DFT results

Titanium on the gallium sublattice at the As-core 90° Shockley partial dislocation in GaAs (No. 216) (Burgers vector 1/6⟨112⟩, line along ⟨110⟩, glide plane (111), core structure: glide set, with the double-period reconstruction, one defect per 16.0 Å of line) was studied in DFT (r2SCAN) (remark: not checked against measurements; includes the potential of a charged line, which depends on the cell), where its -1/-2 charge-state transition energy at the dislocation core, referenced to the bulk valence band edge equals 0.70 eV. Pd on Si's site at the 90° Shockley partial in Si (Fd-3m) (Burgers vector 1/6⟨112⟩, line along ⟨110⟩, glide plane (111), core structure: glide set, with the single-period reconstruction, one defect per 15.4 Å of line) was studied in DFT (r2SCAN) (remark: not checked against measurements), where its charge transition level ε(+1/0) in the bulk, relative to the VBM equals 0.24 eV and its charge transition level ε(0/-1) in the bulk, relative to the VBM equals 0.66 eV. Within HSE06 on r2SCAN geometries, silicon on the antimony sublattice at the Ga-core 90° Shockley partial dislocation in GaSb (No. 216) (Burgers vector 1/6⟨112⟩, line along ⟨110⟩, glide plane (111), core structure: glide set, with the double-period reconstruction, one defect per 17.3 Å of line) (remark: not checked against measurements; includes the potential of a charged line, which depends on the cell; an electronic state is unsure) is found to have a +1/-1 charge-state transition energy at the dislocation core, referenced to the bulk valence band edge of 0.33 eV. Within DFT (r2SCAN), interstitial O at the Si core of the basal 90° Shockley partial in SiC (P63mc) (4H polytype, Burgers vector 1/3⟨1-100⟩, line along ⟨11-20⟩, glide plane (0001), core structure: glide set, with the single-period reconstruction, one defect per 12.3 Å of line) (remark: not checked against measurements) is found to have a charge transition level ε(0/-2) in the bulk, relative to the VBM of 2.03 eV. Ni_In substitutional defect at a 30° Shockley partial with In core in InP (No. 216) (Burgers vector 1/6⟨112⟩, line along ⟨110⟩, glide plane (111), core structure: glide set, with its core atoms paired along the line, one defect per 16.7 Å of line) was studied in DFT (r2SCAN) (remark: not checked against measurements), where its charge transition level ε(0/-1) in the bulk, relative to the VBM equals 0.40 eV. Within DFT (r2SCAN), Zn_Al substitutional defect at a 30° Shockley partial with Al core in AlSb (No. 216) (Burgers vector 1/6⟨112⟩, line along ⟨110⟩, glide plane (111), core structure: glide set, with its core atoms paired along the line, one defect per 17.5 Å of line) (remark: not checked against measurements; includes the potential of a charged line, which depends on the cell) is found to have a +1/-1 charge-state transition energy at the dislocation core, referenced to the bulk valence band edge of 0.62 eV. Within DFT (r2SCAN), copper on the gallium sublattice at the P-core 30° Shockley partial dislocation in GaP (No. 216) (Burgers vector 1/6⟨112⟩, line along ⟨110⟩, glide plane (111), core structure: glide set, with its core atoms paired along the line, one defect per 15.4 Å of line) (remark: not checked against measurements; includes the potential of a charged line, which depends on the cell) is found to have a -1/-2 charge-state transition energy at the dislocation core, referenced to the bulk valence band edge of 0.81 eV. Within DFT (r2SCAN), substitutional V on the B site at a perfect screw dislocation in BN (No. 216) (1/2⟨110⟩ Burgers vector, ⟨110⟩ line direction, most stable core configuration found, defect spacing 10.2 Å along the line) (remark: not checked against measurements) is found to have a +1/0 charge-state transition energy at the dislocation core, referenced to the bulk valence band edge of 1.83 eV, a 0/-1 charge-state transition energy at the dislocation core, referenced to the bulk valence band edge of 3.28 eV, a -1/-2 charge-state transition energy at the dislocation core, referenced to the bulk valence band edge of 3.58 eV, a charge transition level ε(+2/+1) in the bulk, relative to the VBM of 0.09 eV, a charge transition level ε(+1/0) in the bulk, relative to the VBM of 1.58 eV and a charge transition level ε(0/-1) in the bulk, relative to the VBM of 4.90 eV. Within DFT (r2SCAN), oxygen on the arsenic sublattice at the B-core 30° Shockley partial dislocation in BAs (No. 216) (Burgers vector 1/6⟨112⟩, line along ⟨110⟩, glide plane (111), core structure: glide set, with its core atoms paired along the line, one defect per 13.5 Å of line) (remark: not checked against measurements) is found to have a +1/0 charge-state transition energy at the dislocation core, referenced to the bulk valence band edge of 0.31 eV, a charge transition level ε(+1/0) in the bulk, relative to the VBM of 0.07 eV and a charge transition level ε(0/-1) in the bulk, relative to the VBM of 0.67 eV.